r²SCAN predicts that neutral H at an interstitial site in orthorhombic BaUSi₂O₈ (space group Cmcm) (vs. pure elements, 24 atoms/cell) (remark: doubtful: it includes the strain energy of another functional's geometry) has an E_f of 2.47 eV.
HSE predicts that a neutral vanadium monovacancy (3-fold site) in hexagonal Ta₂NbV₃N₆ (space group P-6) (vs. pure elements, 36 atoms/cell) (remark: doubtful: it includes the strain energy of another functional's geometry) has an E_f of 4.86 eV.
HSE predicts that a neutral Mg-on-Nb antisite (site 2 of 2) in monoclinic MgZrNb₂O₈ (space group C2) (vs. pure elements, 24 atoms/cell) (remark: doubtful: it includes the strain energy of another functional's geometry) has an E_f of 8.86 eV.
PET-OMAD-S (machine-learned potential) gives neutral B at an interstitial site in orthorhombic Ta₃Ru₄Cu (space group Pmmm) (vs. pure elements, 32 atoms/cell) an E_f of 0.41 eV.
HSE gives a neutral Sc monovacancy in cubic ScPd (space group Pm-3m) (Sc-rich environment, 32 atoms per supercell) (remark: doubtful: it includes the strain energy of another functional's geometry) an E_f of 2.40 eV.
MACE-MPA-0 (machine-learned potential) predicts that neutral N at an interstitial site in tetragonal Zr₂MnPt₉ (space group P4/mmm) (vs. pure elements, 24 atoms/cell) has an E_f of 2.46 eV.
HSE predicts that a neutral Sc-on-Zn antisite in rhombohedral Sc₄Pd₂NiZn (space group R-3m) (vs. pure elements, 32 atoms/cell) (remark: doubtful: it includes the strain energy of another functional's geometry) has an E_f of 1.81 eV.
AM05 gives a neutral Ge vacancy (4-fold site) in SnGe3Si2N8 (space group C2/m) (28-atom cell, from the pure elements) (remark: doubtful: it includes the strain energy of another functional's geometry) an E_f of 7.82 eV.
HSE gives a neutral Ca-on-Ba antisite in orthorhombic BaCa₂Au₂ (space group Cmc2₁) (vs. pure elements, 30 atoms/cell) (remark: doubtful: it includes the strain energy of another functional's geometry) an E_f of 0.07 eV.
HSE predicts that a neutral P-on-Al antisite in monoclinic InGaAlP₃ (space group Cc) (vs. pure elements, 36 atoms/cell) (remark: doubtful: it includes the strain energy of another functional's geometry) has an E_f of 3.64 eV.
PET-MAD-S 1.6 (machine-learned potential) predicts that a neutral Zr monovacancy (3-fold site) in Zr₃C₂Sn MAX phase (vs. pure elements, 36 atoms/cell) has an E_f of 4.78 eV.
MACE-MPA-0 (machine-learned potential) predicts that a neutral Co monovacancy (site 2 of 2) in tetragonal TiCo₂Pt (space group P4₂/mmc) (vs. pure elements, 32 atoms/cell) has an E_f of 1.56 eV.
PET-OMat-S (machine-learned potential) gives a neutral Si monovacancy (site 4 of 7) in orthorhombic Sn₅Si₇ (space group Pmm2) (Sn-rich environment, 24 atoms per supercell) an E_f of 2.23 eV.
r2SCAN+SOC predicts that a neutral Al monovacancy in trigonal BaGaAl (space group P3m1) (vs. pure elements, 54 atoms/cell) (remark: doubtful: it includes the strain energy of another functional's geometry) has an E_f of 1.38 eV.
DFT-LDA gives a neutral Se interstitial in trigonal ordered CdS₀.₃₇₅Se₀.₆₂₅ (space group P3m1) (vs. pure elements, 48 atoms/cell) (remark: doubtful: it includes the strain energy of another functional's geometry) an E_f of 1.10 eV.
r2SCAN+SOC predicts that a neutral Ga interstitial in rhombohedral ordered In₀.₂Ga₀.₈P₀.₂Sb₀.₈ (space group R3m) (vs. pure elements, 30 atoms/cell) (remark: doubtful: it includes the strain energy of another functional's geometry) has an E_f of 1.92 eV.
MACE-MPA-0 (machine-learned potential) gives neutral H at an interstitial site in monoclinic Eu₂SO₆ (space group C2/c) (vs. pure elements, 36 atoms/cell) an E_f of -1.33 eV.
optPBE-vdW gives a neutral Cu-on-Cr antisite in cubic CrCu₇ (space group Fm-3m) (Cu-rich environment, 32 atoms per supercell) an E_f of -0.02 eV.
rev-vdW-DF2 gives a neutral Pt-on-Al antisite in tetragonal ScPt₆Al (space group P4/mmm) (vs. pure elements, 32 atoms/cell) (remark: doubtful: it includes the strain energy of another functional's geometry) an E_f of 3.38 eV.
GGA-PBEsol predicts that a neutral P monovacancy (3-fold site) in trigonal Al₃BN₂P₂ (space group P3m1) (vs. pure elements, 32 atoms/cell) has an E_f of 4.09 eV.
PET-OMAD-S (machine-learned potential) gives a neutral La monovacancy in rock-salt LaSb (space group Fm-3m) (Sb-rich environment, 32 atoms per supercell) an E_f of 1.84 eV.
r2SCAN+rVV10 gives a neutral O monovacancy (next to 2 Fe) in trigonal Sr₃Fe₂GaO₉ (space group P-3m1) (vs. pure elements, 45 atoms/cell) an E_f of 1.02 eV.
GGA-PBEsol gives a neutral H monovacancy (12-fold site) in trigonal GdH₃ (Gd-rich environment, 24 atoms per supercell) an E_f of 0.09 eV.
DFT-LDA gives a neutral Cd-on-Zn antisite in orthorhombic ordered Cd₀.₅Hg₀.₂₅Zn₀.₂₅Te (space group Pmm2) (vs. pure elements, 32 atoms/cell) (remark: doubtful: it includes the strain energy of another functional's geometry) an E_f of -0.09 eV.